An isolated sheet of BiSb₅SeTe₈ (Cm) (2 layers) was studied in HSEsol, where its theoretical VBM–CBM gap equals 0.74 eV. the Sr-Rh-Sn compound SrRh₂Sn₂ (P4/nmm) was studied in hybrid DFT (HSE06), where its theoretical VBM–CBM gap equals 0.00 eV. Within DFT-LDA, the (010) facet of dicopper tin trisulfide (Cu₂SnS₃) (Imm2) (22.8 Å film) is found to have a theoretical VBM–CBM gap of 0.00 eV. potassium gold cobalt oxide (K₂AuCoO₄) (Amm2) was studied in hybrid DFT (HSE06), where its theoretical VBM–CBM gap equals 3.69 eV. Ba2PdTe (Imma) was studied in DFT (PBEsol), where its theoretical VBM–CBM gap equals 0.48 eV. When bulk AuPb3 (tetragonal, I-42m) is measured, the band gap is 0 eV (a metal, no gap). Within hybrid DFT (HSE06), the (100) facet of Au-Pb compound AuPb₃ (I4̄2m) (9.0 Å film) is found to have a theoretical VBM–CBM gap of 0.00 eV. Within hybrid DFT (HSE06), magnesium manganese oxide (Mg₃MnO₄) (I4/mmm) (remark: not the ground state) is found to have a theoretical VBM–CBM gap of 2.09 eV. Cd₂ZnSeTe₂ (I4̄m2) was studied in DFT (PBEsol), where its theoretical VBM–CBM gap equals 0.55 eV.